Calculated properties

r2SCAN+rVV10 gives KZr2Te4 (R-3m, No. 166) a bulk modulus of 34 GPa. r2SCAN with the RPA's correction gives a V_Ir^× center in HoIr (Pm-3m, No. 221) a RPA-corrected E_vac (most electronegative element) of 1.39 eV. r²SCAN gives a (001)-oriented ScNi6Zn6 surface (Immm, No. 71) (no spin) a surface energy of 1.67 J/m^2. r2SCAN+rVV10 predicts that Sc (Fm-3m) has a mass density of 2.95 g cm⁻³, an energy of cohesion of 4.14 eV/atom and a Fermi-level density of states of 0.964 per eV per atom. When Sc (P63/mmc) is measured, the density is 2.9 g/cm³ (298 K) and the cohesive energy is 376 kJ/mol, or 3.9 eV per atom (sublimation enthalpy).